DFT results

Si₂CN₄ (silicon carbodiimide nitride) in #41, substitutional Ir impurity at the Si site by r2SCAN with HSE06 band edges (remark: a charge may not be stable; the carriers may be the host's own) => most positive thermodynamically stable charge state 2 e, minimum stable charge state -4 e
RuSi (ruthenium monosilicide) in #221, substitutional Ir impurity at the Ru site, chemical-potential range limited by precipitation of the pure elements or by vacancies forming spontaneously, without other compounds as competing phases by optB86b-vdW on r2SCAN geometries (remark: not checked against measurements) => Ir impurity formation energy in the Ru-rich limit, referenced to bulk Ir -0.09 eV, Ir impurity formation energy in the Si-rich limit, referenced to bulk Ir -0.69 eV